bare W(110), surface W atom (bonded to 10 W, and to C of the adsorbate; level with the adsorbate-free surface's top heavy atom) beside intact adsorbed 1,2,4-triazole, coverage 0.88 per nm²
functional: PBEsol ΔSCF on r²SCAN+rVV10 geometries
remark: its lab check passed, but had no case like this
W 4f7/2 BE (vs. E_F, one-point calibration to experiment): 31.19 eV
W 4f7/2 BE shift from the substrate signal: -0.20 eV